Simulation summary

At the binary-encounter-Bethe (BEB) theory on G0W0 levels//ωB97X-D3(BJ) level, gaseous ScEt2(NH2) (name: amidodiethylscandium) (remark: not checked against measurements) shows a total electron impact ionisation cross-section at 70 eV of 20.2 Å², a total electron impact ionisation cross-section at 100 eV of 19.4 Å², a total electron impact ionisation cross-section at 200 eV of 15.2 Å², a total electron impact ionisation cross-section at 500 eV of 8.84 Å² and a total electron impact ionisation cross-section at 1000 eV of 5.34 Å².
At the RPBE//rev-vdW-DF2 level, Mo(PF3)6 adsorbed on H-precovered Mo(110) with 4.6 H atoms per nm² (A = 1.75 nm²) (remark: the same calculation in rev-vdW-DF2 missed its lab check on clean surfaces; a ligand is bound by another atom than usual) shows a surface binding energy of the adsorbate, Eb (negative if bound) of 0.68 eV.
At the r2SCAN ΔSCF on r2SCAN+rVV10 geometries level, a surface Al atom (bonded to 3 O, and to O of the adsorbate; 0.2 Å below the adsorbate-free surface's top heavy atom) beside intact adsorbed EtOH on clean a-Al2O3 slab (adsorption density 0.90 nm⁻²) (remark: one small patch, and a learned potential made the glass; at best metastable, as a reacted form is lower) shows an Al 2p3/2 CLS relative to the substrate component of -0.51 eV, an initial-state term of ΔEB(Al 2p3/2) relative to the substrate line of -0.90 eV and a screening component of the substrate-referenced aluminum 2p3/2 binding-energy shift of 0.39 eV.
At the RPBE ΔSCF on r2SCAN+rVV10 geometries level, a surface Ru atom (bonded to H and 12 Ru; 2.1 Å below the adsorbate-free surface's top heavy atom; one of 3 alike) beside intact adsorbed SiH3(NMe2) on 1 ML H(fcc)/Ru(0001) (adsorption density 0.99 nm⁻²) (remark: its lab check passed, but had no case like this) shows a Ru 3d5/2 core-level binding energy relative to EF (calibrated against one experimental peak) of 280.05 eV and a Ru 3d5/2 CLS relative to the substrate component of 0.05 eV.
At the PBEsol on r2SCAN geometries level, one impact of a neutral 25 eV F atom on Br-passivated 2×1 Si(100) surface with each dimer atom capped by a single Br (incident at 0° to the surface normal, trajectory 0.93 Å from Br (height 2.1 Å above the top) and 0.70 Å from a top-level Si, 0 K slab) (remark: not checked against measurements; a longer run might end differently; one trajectory, not a mean) shows a lasting ΔE: relaxed slab with F and whatever it lost, at rest, minus pristine slab and free F of -3.55 eV.
According to DFT (r2SCAN), an O atom (bonded to 4 In; 3.57 Å from the defect) at an O vacancy (charge +2; the missing O was bonded to 4 In; nearest metals In at 2.2 Å, In at 2.4 Å, In at 2.7 Å, In at 2.8 Å and In at 3.5 Å) in amorphous mixed oxide of indium, gallium and zinc in the atomic proportions 10:1:1 (remark: such values missed their lab check; a learned potential made the glass) has a NQCC C_Q for ¹⁷O of -1.10 MHz and a quadrupolar asymmetry parameter ηQ of 0.72.
According to r2SCAN+rVV10, the reaction P=O + H2 → P(H)-OH of one molecule with one P=O bond in borophosphosilicate glass (Si28B6P4O75, B:P:Si = 3:2:14) (at one representative 1.45 Å bond, attacked P with P–O bond lengths of 1.45, 1.57, 1.57 and 1.58 Å, double-bonded O bound to 1 P) (remark: this method missed its lab check on reaction energies; the glass is a bond-switching model) has a change in Gibbs free energy on reaction at 1 bar per gaseous species and 25 °C of 1.30 eV, a change in Gibbs free energy on reaction at 1 bar per gaseous species and 400 °C of 1.81 eV and a change in Gibbs free energy on reaction at 1 bar per gaseous species and 900 °C of 2.49 eV.
According to DFT (r2SCAN), Re_Ag at the (111) CTB in elemental silver (Fm-3m) has a magnetic moment of Re at the site nearest the fault plane of 2.28 μB and a magnetic moment of the rhenium atom at a site remote from the fault plane of 2.15 μB.